Simulation summary

## single Ni adatom on Si(100)-(2×1):Cl (1 Cl per Si dimer atom)
HSE06//r2SCAN+rVV10 results
remark: the same calculation in r2SCAN+rVV10 missed its lab check on barriers; the adatom is metastable, as it's lower once it enters or rearranges the surface; it may sink or react before it hops; it lies within the top layers, so is no ordinary adatom; the saddle lies beneath the surface
hopping diffusion barrier in the easiest direction: 0.701 eV

## aqueous cleavage of the Ge-Ge bond of GeH3-GeH3 (a cluster model of germanium) by acid hydrolysis with H3O⁺, 3 further explicit waters, etchant at 1 mol/L, direct path with no adduct
LC-ωPBE-D3(BJ)/SMD//B3LYP-D4 results
remark: this method missed its lab check
Gibbs energy of the reactant complex relative to the separated reactants (25 °C): 32.6 kJ/mol
Gibbs energy of the transition state relative to the separated reactants (Ge-O forms, Ge-Ge breaks and 2 H transfers, 25 °C): 201.4 kJ/mol
Gibbs energy of the product complex relative to the separated reactants (25 °C): 44.2 kJ/mol

## gaseous Hf(C9H16NO2)2(NEt2)2 (C9H16NO2 has SMILES COCCCN=C(C)C=C(C)[O-]), from the crystal with space group C2/c, 2 formula units per primitive cell, hypothetical packing copied from the Zr analogue
r2SCAN on an unrelaxed geometry taken from a crystal results
energy of the S = 1 state relative to the S = 0 state: 254 kJ/mol

## amorphous In-Ga-Zn oxide (In:Ga:Zn = 2:3:1), O atom (bonded to 2 In and 2 Ga; to 1 In and 2 Ga without the defect; 2.42 Å from the defect) at an O vacancy with one H 5.5 Å away (charge +1; as H on metal; the missing O was bonded to 1 In and 2 Ga; the metals nearest to the vacant site are Ga at 1.8 Å, Ga at 2.1 Å, In at 2.3 Å, Ga at 2.8 Å and Ga at 3.3 Å)
r2SCAN results
remark: not checked against measurements; a learned potential made the glass; without the cell's charged background, about 0.2 eV higher per unit of positive charge; with the core hole its sign may differ
initial-state O 1s binding-energy shift (relative to its element's mean in the defect-free film): 0.12 eV
initial-state O 1s binding-energy shift (relative to the same atom without the defect): -0.16 eV

## zircon-type ZrSiO4, O vacancy defect next to a H interstitial defect (v_O–H_i), charge 0, spin 1/2, about Cs symmetry, nucleus: Zr with 7 O at 2.14 to 2.29 Å, with the most spin
PBEsol on HSE06 geometries results
remark: hardly checked against measurements for such a metal; this charge is never the stable one; the orbital term is left out, and may be large; the isotropic part lacks core polarization
axial ⁹¹Zr hyperfine coupling b (A∥ = a + 2b): -14.3 MHz

## cadmium telluride, Si on the Cd site (Si_Cd)
r2SCAN+rVV10 results
unpaired electrons (charge +2): 0.0
unpaired electrons (charge +1): 1
unpaired electrons (charge 0): 0.0
local moment on the Si atom (charge +1, in its PAW sphere): 0.16 μB

## Ga-Zn-O in the amorphous phase (Ga:Zn at. ratio 1:1), O atom (bonded to 2 Ga and 1 Zn at 1.83 to 1.95 Å), defect-free, quenched sample 5
r2SCAN with semicore states results
remark: such values missed their lab check; a learned potential made the glass
quadrupole coupling C_Q of ¹⁷O: 5.72 MHz

## (2×1) O/W(110) surface (1/2 ML O in 3-fold hollows) with an additional 10.6 adsorbed Cl per nm², removal of one surface atom as WCl5(g), 1.13 nm² cell
r2SCAN+rVV10 results
remark: not checked against measurements; a rebuilt layer, which a real surface needn't reach; an upper bound
removal energy (at the easiest site found, with any ligands taken from the surface): 0.00 eV

## hydroxylated α-cristobalite SiO2(101) with 4.9 single silanols per nm², reaction O-Si(OEt)3* + O3 → O-Si(OEt)2(OCHMe-OOOH)* (oxidant's insertion; following O-H* + Si(OEt)4 → O-Si(OEt)3* + EtOH; the grafted Si is bonded to one O of the surface), 1.63 nm² cell
rev-vdW-DF2//r2SCAN+rVV10 results
remark: not checked against measurements
adsorption energy before reaction (negative if bound): -0.28 eV
reaction energy (from the separated reactants to the product): -2.25 eV

## β-Si3N4(0001) with 6.0 NH2 and 6.0 NH per nm², C atom (in C8H8O2Ru; bonded to H, 2 C and Ru; C-C 1.43 to 1.51 Å, C-Ru 2.23 Å; one of 2 alike) of the adsorbed product of the step Ru(chd)(CO)3 → Ru(chd)(CO)2* + CO (chd = 1,3-cyclohexadiene), coverage 0.67 per nm²
HSE06 ΔSCF on r2SCAN+rVV10 geometries results
remark: not checked against measurements; the product may have lower forms
core-level C 1s binding-energy shift (relative to C bonded to H, 2 C and Ru in gaseous Ru(chd)(CO)3, C-C 1.43 to 1.51 Å, C-Ru 2.22 Å): -2.15 eV

## OH-terminated amorphous InGaZnO4 (6.9 OH nm⁻²), band of the Ga-O stretch of OH bonded to Ga (the lower in wavenumber of 2 such; one mode per cell) at the reacting site before the step O-H* + O-AlCl2* → (O)2AlCl* + HCl (earlier: AlCl3 monomer binds at O-H and loses Cl as HCl), 1.2 nm² cell
PBEsol results
remark: not checked against measurements; one small patch, and a learned potential made the glass; other bonds also changed, which the equation doesn't show; rough, from few k-points
infrared intensity (per cell, summed over both in-plane directions): 200 km/mol

## As at the Σ5 (310)[001] symmetric tilt grain boundary in fcc Cu, one solute atom per 0.81 nm²
r2SCAN results
remark: not checked against measurements
free-surface segregation energy from a substitutional site in bulk Cu (negative if bound) (solute left where the cleavage finds it): -1.63 eV

## Al2O3 on cation-terminated In0.5Ga0.5As(001), In atom (bonded to 2 O at 2.15 to 2.21 Å and 2 As at 2.58 to 2.61 Å; 3.1 Å from the defect's centre; 0.6 Å into the In0.5Ga0.5As from the interface) at an O vacancy (charge +2; at the interface) in a stack
PBEsol ΔSCF on HSE06 geometries results
remark: atoms' shifts narrowly missed their lab check; one small model of the interface; the alloy is an ordered stand-in
core-level In 3d binding-energy shift (relative to the same atom without the defect): 0.60 eV
initial-state part of the In 3d shift (relative to the same atom without the defect): 0.67 eV
final-state (screening) part of the In 3d shift (relative to the same atom without the defect): -0.07 eV

## HCOOH* → HCOO* + H* on Ru(10-15) with 1.2 chd per nm², 1.69 nm² cell, chd: 1,3-cyclohexadiene
harmonic transition-state theory on r2SCAN+rVV10//rev-vdW-DF2 results
remark: the same calculation in rev-vdW-DF2 missed its lab check on clean surfaces' barriers
log10 of the forward rate constant in s⁻¹ (200 °C): 10.8
log10 of the forward rate constant in s⁻¹ (300 °C): 11.3
log10 of the forward rate constant in s⁻¹ (400 °C): 11.7
log10 of the backward rate constant in s⁻¹ (300 °C, per site at unit coverages): -1.3

## amorphous InGaZnO_x (In/Ga/Zn molar ratio 2/1/3), H atom (of a hydroxyl; nearest O at 1.010 and 1.61 Å; its O has Zn at 2.03 Å (which has 3 O), Zn at 2.10 Å (3 O), Zn at 2.10 Å (4 O)) at interstitial H (charge -1; as a hydroxyl; nearest metals Zn at 2.5 Å, Ga at 2.7 Å, Zn at 2.7 Å, In at 2.9 Å and In at 2.9 Å)
HSE06 on r2SCAN geometries results
remark: such values missed their lab check, which had only other elements; a learned potential made the glass; it may ionize in a larger cell; metals trap two of the electrons, and in HSE06 such forms are almost never as stable as charge +1; includes a lasting rearrangement of the glass
quadrupole coupling C_Q of ²H: 0.174 MHz
field-gradient asymmetry η: 0.03

## freestanding graphene, one impact of a neutral 25 eV Kr atom, incident along the normal, on a line that passes 1.10 Å from C at the top and 1.11 Å from C at the top, slab at 0 K, at the moment of the greatest force on the projectile
r2SCAN results
remark: not checked against measurements; one trajectory, not a mean
potential energy (relative to the slab at rest and the projectile far away): 11.47 eV

## hexagonal La2O3 (space group P-3m1), Mg on La's site
HSE06 results
remark: r2SCAN misplaces the host's 4f levels; the host's gap may be too narrow; not checked against measurements
transition level above valence band (+2/+1): 0.52 eV
transition level below conduction band (+2/+1): 4.71 eV
transition level above valence band (+1/-1): 1.33 eV
transition level below conduction band (+1/-1): 3.91 eV

## bixbyite In2O3 (space group Ia-3), Zn on In's site next to interstitial H, in its lowest form at each charge
DD-r2SCAN results
remark: the supercell may bias an open shell's anisotropy; not checked against measurements
slope of the formation energy with tensile biaxial strain in the (001) plane (charge +1, Fermi level at the valence band top, minimum over orientations): -33 meV/%
slope of the formation energy with tensile biaxial strain in the (001) plane (charge +1, Fermi level at the valence band top, maximum over orientations): 43 meV/%
slope of the formation energy with tensile strain under uniaxial stress along [110] (charge +1, Fermi level at the valence band top, minimum over orientations): -17 meV/%
slope of the formation energy with tensile strain under uniaxial stress along [110] (charge +1, Fermi level at the valence band top, maximum over orientations): 27 meV/%

## boron nitride (space group No. 216), N interstitial (N_i), charge 0, D2 but nearly D2d symmetry, local vibrational mode: the 2nd highest of 2
r2SCAN results
remark: may lie within the host's longitudinal optical band
isotope shift of the harmonic wavenumber (¹⁵N in place of ¹⁴N at the defect's N): -19.6 cm-1

## amorphous InGaZnO_x (In/Ga/Zn molar ratio 2/1/1), O atom (bonded to 4 In; 3.72 Å from the defect) at interstitial H (charge +1; as a hydroxyl; nearest metals Zn at 2.5 Å, In at 2.5 Å, Ga at 2.7 Å, In at 2.7 Å and In at 2.9 Å)
LAK on r2SCAN geometries results
remark: such values missed their lab check; a learned potential made the glass; includes a lasting rearrangement of the glass
quadrupole coupling C_Q of ¹⁷O: -3.17 MHz

## gaseous AsH(OH), name: hydrido(hydroxo)arsenic
binary-encounter-Bethe (BEB) theory on G0W0 levels//ωB97X-D3(BJ) results
remark: not checked against measurements
total electron-impact ionization cross section at 10 eV: 0.186 Å²
total electron-impact ionization cross section at 12 eV: 0.540 Å²
total electron-impact ionization cross section at 15 eV: 1.35 Å²
total electron-impact ionization cross section at 20 eV: 2.75 Å²
total electron-impact ionization cross section at 30 eV: 4.69 Å²
total electron-impact ionization cross section at 50 eV: 6.15 Å²

## gaseous Co(C2Me2)(CO)2, name: (2-butyne)dicarbonylcobalt
ωB97M-V//ωB97X-D3(BJ) results
remark: not checked against measurements
adiabatic electron affinity: 1.21 eV

## Ta(NtBu)(NEt2)3 adsorbed on bare Si0.5Ge0.5(100), with buckled dimers (p(2×2)), coverage 0.41 per nm², intact
rev-vdW-DF2//r2SCAN+rVV10 results
remark: the same calculation in r2SCAN+rVV10 missed its lab check; partly dissociated, with a bond stretched by over 18%; one random arrangement of the alloy
adsorption energy (negative if bound): -2.19 eV

## surface reaction SiH2Cl2* → SiH2Cl* + Cl* over Si-terminated CoSi2(111) with a preadsorbed ethylcyclopentadienyl density of 3.4 per nm², 1.49 nm² cell
harmonic transition-state theory on optB88-vdW//rev-vdW-DF2 results
remark: the same calculation in rev-vdW-DF2 missed its lab check on clean surfaces' barriers; the layer has a lower arrangement that the search missed; only an estimate, as no saddle converged
log10 of the forward rate constant in s⁻¹ (200 °C): -10.0
log10 of the forward rate constant in s⁻¹ (300 °C): -6.0
log10 of the forward rate constant in s⁻¹ (400 °C): -3.2
log10 of the reaction probability per collision from the gas (300 °C, if the layer doesn't block it): -17.6